PBEsol run on clean 2×1-reconstructed Si(001) surface, band of the Ge-H stretch of GeH bonded to Ge and two Si (one mode per cell) at the reacting site after the step SiH2Cl2(g) → SiHCl2* + H* (at the two atoms of one dimer (bare Ge and bare Ge)), 2.4 nm² surface cell (remark: not checked against measurements; the product may have lower forms) finished: infrared intensity (per cell, field normal to the surface) = 12 km/mol
PBEsol run on alpha-cristobalite SiO2 (101) surface carrying 4.9 × 10¹⁴ single silanols/cm², band of the O-H stretch of weakly hydrogen-bonded OH bonded to Ga and Si (one mode per cell) at the reacting site after the step O-H* + GaMe3 → O-GaMe2* + CH4, 1.6 nm² surface cell (remark: not checked against measurements; the product may have lower forms; rough, from few k-points) finished: infrared intensity (per cell, summed over both in-plane directions) = 20 km/mol
r2SCAN+rVV10 run on (0001)-oriented β-Si3N4 with 6.0 NH2 and 6.0 NH surface species per nm², band of the antisymmetric N-H stretch of NH2 bonded to Si (2 modes per cell) at the reacting site after the step N-H* + Hf(NMe2)4 → N-Hf(NMe2)3* + HNMe2, 1.5 nm² surface cell (remark: not checked against measurements; the product may have lower forms) finished: infrared intensity (per cell, field normal to the surface) = 1.3 km/mol